## Li₂GeTe₃ (Imm2, No. 44)
GGA-PBEsol results
formation enthalpy: -0.46 eV/atom

## InGaAl₂P₄ (P4̄2m, No. 111)
GGA-PBEsol results
formation enthalpy: -0.43 eV/atom